Computed values

Calculations on Ir(acac)(CO)2(ads) → Ir(acac)(CO)(ads) + CO(ads) on Ir(211) at a precoverage of 4.4 Al nm⁻² (1.82 nm² cell, acac: acetylacetonate) with harmonic transition-state theory on optB88-vdW//rev-vdW-DF2 (remark: the same calculation in rev-vdW-DF2 missed its lab check on clean surfaces' barriers; an adsorbed state may be short-lived; only an estimate, as no saddle converged; may be too fast, as any rise to the separated fragments isn't counted) yield a log10 kf(200 °C) in s⁻¹ of 1.2, a log10 kf(300 °C) in s⁻¹ of 3.0 and a log10 kf(400 °C) in s⁻¹ of 4.3. Calculations on the reaction cyclo[C(CH)CHCHCHCH]* → cyclo[C(C)CHCHCHCH]* + H* on Rh(100) with harmonic transition-state theory on RPBE//rev-vdW-DF2 yield a log10 kf(200 °C) in s⁻¹ of 7.8, a log10 kf(300 °C) in s⁻¹ of 8.7, a log10 kf(400 °C) in s⁻¹ of 9.4 and a log10(k_rev/s⁻¹) at 300 °C, per site at unit coverages of 7.4. Calculations on the reaction ZrF4* + H* → ZrF3* + HF* on Al-terminated D023-ZrAl3(110) with harmonic transition-state theory on optB88-vdW//rev-vdW-DF2 (remark: the same calculation in rev-vdW-DF2 missed its lab check on barriers; a lower minimum lies just before the saddle) yield a log10 of the forward rate coefficient in s⁻¹ per surface site at 200 °C, for unit coverages of the reactants of -19.5, a log10 of the forward rate coefficient in s⁻¹ per surface site at 300 °C, for unit coverages of the reactants of -13.6 and a log10 of the forward rate coefficient in s⁻¹ per surface site at 400 °C, for unit coverages of the reactants of -9.4. With harmonic transition-state theory on r2SCAN+rVV10//rev-vdW-DF2, we obtain for the elementary step AlClI* + * → AlI* + Cl* on Ni2Al3(10-11) with Al termination (remark: the same calculation in rev-vdW-DF2 missed its lab check on barriers) a log10 kf(200 °C) in s⁻¹ of 10.3, a log10 kf(300 °C) in s⁻¹ of 10.6, a log10 kf(400 °C) in s⁻¹ of 10.9 and a log10(k_rev/s⁻¹) at 300 °C, per site at unit coverages of 6.4. Calculations on the reaction Hf(CH3O)(MeCp)2(NH)* → Hf(CH3O)(MeCp)2* + NH* on Hf/N-terminated HfN(100) with harmonic transition-state theory on RPBE//rev-vdW-DF2 yield a log10 kf(200 °C) in s⁻¹ of -3.1, a log10 kf(300 °C) in s⁻¹ of -0.5, a log10 kf(400 °C) in s⁻¹ of 1.3 and a log10(k_rev/s⁻¹) at 300 °C, per site at unit coverages of 7.7. With harmonic transition-state theory on rev-vdW-DF2, we obtain for the reaction Ru(hfac)2(CO)2* → Ru(CF3C(O)CC(CF3)O)(hfac)(CO)2* + H* on Ru(0001) precovered with 0.6 hfac per nm² (1.59 nm² cell, hfac: hexafluoroacetylacetonate) (remark: this method missed its lab check on clean surfaces' barriers; an adsorbed state may be short-lived; may be too fast, as any rise to the separated fragments isn't counted) a log10 kf(200 °C) in s⁻¹ of 5.4, a log10 kf(300 °C) in s⁻¹ of 6.8 and a log10 kf(400 °C) in s⁻¹ of 7.8. With harmonic transition-state theory on rev-vdW-DF2, we obtain for Mo(CH2CHCHCH2)2(a) → Mo(CH2CHCHCH2)(CH2CHCCH2)(a) + H(a) on the Mo(110) facet (remark: this method missed its lab check on barriers) a log10 kf(200 °C) in s⁻¹ of 8.1, a log10 kf(300 °C) in s⁻¹ of 9.0, a log10 kf(400 °C) in s⁻¹ of 9.6 and a log10(k_rev/s⁻¹) at 300 °C, per site at unit coverages of 5.7. With harmonic transition-state theory on RPBE//rev-vdW-DF2, we obtain for the reaction Al(Me-amd)(CH3)* → Al(Me-amd)* + CH3* on Al/Cu-terminated θ-CuAl2(101) (Me-amd: N,N'-dimethylacetamidinate) a log10 kf(200 °C) in s⁻¹ of 9.3, a log10 kf(300 °C) in s⁻¹ of 10.0, a log10 kf(400 °C) in s⁻¹ of 10.5 and a log10(k_rev/s⁻¹) at 300 °C, per site at unit coverages of 11.9. With harmonic transition-state theory on optB88-vdW//rev-vdW-DF2, we obtain for the reaction NiCp(NO)* + H* → Ni(NO)* + CpH* on Ni/Si-terminated NiSi(111) precovered with 2.6 H per nm² (1.16 nm² cell) (remark: the same calculation in rev-vdW-DF2 missed its lab check on clean surfaces' barriers; the layer rearranges into a higher form than its reference, and a lower one may exist; a lower path, on which other bonds change too, may exist; only an estimate, as no saddle converged; may be too fast, as any rise to the separated fragments isn't counted; further bonds break past the saddle) a log10 of the forward rate coefficient in s⁻¹ per surface site at 200 °C, for unit coverages of the reactants of -6.9, a log10 of the forward rate coefficient in s⁻¹ per surface site at 300 °C, for unit coverages of the reactants of -3.3 and a log10 of the forward rate coefficient in s⁻¹ per surface site at 400 °C, for unit coverages of the reactants of -0.7. With harmonic transition-state theory on optB88-vdW//rev-vdW-DF2, we obtain for the dissociation of adsorbed AlH(CH3)2 into adsorbed Al(CH3)2 and H on N(CH3)2-precovered Al/Sc-terminated Al3Sc(111) (4.3 N(CH3)2/nm²) (1.16 nm² cell) (remark: the same calculation in rev-vdW-DF2 missed its lab check on clean surfaces' barriers) a log10 kf(200 °C) in s⁻¹ of 9.9, a log10 kf(300 °C) in s⁻¹ of 10.4, a log10 kf(400 °C) in s⁻¹ of 10.7 and a log10(k_rev/s⁻¹) at 300 °C, per site at unit coverages of 10.4. With harmonic transition-state theory on rev-vdW-DF2, we obtain for the reaction Ru(acac)3* → Ru(acac)2* + acac* on Al/Ru-terminated RuAl(110) (acac: acetylacetonate) (remark: this method missed its lab check on barriers) a log10 kf(200 °C) in s⁻¹ of 8.3, a log10 kf(300 °C) in s⁻¹ of 9.0, a log10 kf(400 °C) in s⁻¹ of 9.5, a log10(k_rev/s⁻¹) at 300 °C, per site at unit coverages of 1.0 and a log10 of the reactive sticking coefficient at 300 °C of 0.0. Calculations on the elementary step Si3H8* → SiH3SiH2SiH2* + H* on NiSi2(111) (Si termination) with CH2CHCH2 pre-adsorbed at 5.2 per nm² (1.15 nm² cell) with harmonic transition-state theory on optB88-vdW//rev-vdW-DF2 (remark: the same calculation in rev-vdW-DF2 missed its lab check on clean surfaces' barriers; the surface itself rearranges; the layer has a lower arrangement that the search missed; the search may have missed a lower arrangement of the layer; the barrier may be too low, as DFT didn't follow the whole path) yield a log10 kf(200 °C) in s⁻¹ of -9.8, a log10 kf(300 °C) in s⁻¹ of -6.0, a log10 kf(400 °C) in s⁻¹ of -3.3 and a log10(k_rev/s⁻¹) at 300 °C, per site at unit coverages of -4.9. With harmonic transition-state theory on rev-vdW-DF2, we obtain for C2H2* → CHC* + H* on Co/Si-terminated CoSi2(110) (remark: this method missed its lab check on barriers) a log10 kf(200 °C) in s⁻¹ of -4.1, a log10 kf(300 °C) in s⁻¹ of -1.0, a log10 kf(400 °C) in s⁻¹ of 1.2, a log10(k_rev/s⁻¹) at 300 °C, per site at unit coverages of 6.4 and a log10 of the reactive sticking coefficient at 300 °C of 0.0. With harmonic transition-state theory on optB88-vdW//rev-vdW-DF2, we obtain for the reaction iPr-dad* → 2 CH3CH(CH3)NCH* on Al-terminated NiAl(100) (iPr-dad: 1,4-diisopropyl-1,4-diazabutadiene) (remark: the same calculation in rev-vdW-DF2 missed its lab check on barriers) a log10 kf(200 °C) in s⁻¹ of 5.2, a log10 kf(300 °C) in s⁻¹ of 6.6, a log10 kf(400 °C) in s⁻¹ of 7.6, a log10(k_rev/s⁻¹) at 300 °C, per site at unit coverages of -2.7 and a log10 of the reactive sticking coefficient at 300 °C of 0.0. With harmonic transition-state theory on rev-vdW-DF2, we obtain for the reaction Cu(CF2C(O)CHC(CF3)O)(cod)* → Cu(cod)* + CF2C(O)CHC(CF3)O* on Al/Cu-terminated η2-CuAl(001) (axes b < c < a) (cod: 1,5-cyclooctadiene) (remark: this method missed its lab check on barriers) a log10 kf(200 °C) in s⁻¹ of 10.4, a log10 kf(300 °C) in s⁻¹ of 11.1, a log10 kf(400 °C) in s⁻¹ of 11.6 and a log10(k_rev/s⁻¹) at 300 °C, per site at unit coverages of 4.0. With harmonic transition-state theory on rev-vdW-DF2, we obtain for CCHCH2CHCCHCO* dissociation into CHCCHCH2CHC* and CO* on Pt(111) (remark: this method missed its lab check on barriers) a log10 kf(200 °C) in s⁻¹ of 2.6, a log10 kf(300 °C) in s⁻¹ of 4.6, a log10 kf(400 °C) in s⁻¹ of 6.0 and a log10(k_rev/s⁻¹) at 300 °C, per site at unit coverages of 1.0.